Simulation summary

cation–anion co-doped tetragonal Hf0.5Zr0.5O2 (P42/nmc) with Y on 12.5% of cation sites and F on 6.25% of anion sites, stress-free, one quasi-random Hf14Zr14Y4O60F4 cell / r2SCAN+rVV10 / effective coordination number around Y: 7.6 / average bond distance of Y to its bonded neighbors: 2.306 Å / effective coordination number around Hf: 6.6 / average bond distance of Hf to its bonded neighbors: 2.136 Å / effective coordination number around Zr: 6.7 / average bond distance of Zr to its bonded neighbors: 2.151 Å
TiO2 in the rutile structure with Ti partially replaced by Y and W (2 and 1, respectively, in 16 formula units), lowest arrangement found, stress-free, space group P1 / r2SCAN+rVV10 (remark: not checked against measurements; the rutile cell can't hold a distortion that may lower it) / effective number of nearest neighbors around Y: 6 / maximum Y displacement from the ideal position: 0.29 Å / average length of the bonds to tungsten: 1.909 Å / shortest nearest-neighbour bond length at W sites: 1.862 Å / effective number of nearest neighbors around W: 5.9 / maximum W displacement from the ideal position: 0.08 Å
antipolar orthorhombic (Pbca) HfO2 with Y on 6.25% of the cation sites and compensating vacancies on 1.56% of the O sites, clamped to the polar phase's (001) plane at -3% biaxial strain, in its own lowest orientation, one quasi-random Hf30Y2O63 cell / r2SCAN+rVV10 / effective coordination number around Y: 6.9 / average bond distance of Y to its bonded neighbors: 2.274 Å / effective coordination number around Hf: 6.6 / average bond distance of Hf to its bonded neighbors: 2.120 Å / effective coordination number around O: 3.4 / average bond distance of O to its bonded neighbors: 2.124 Å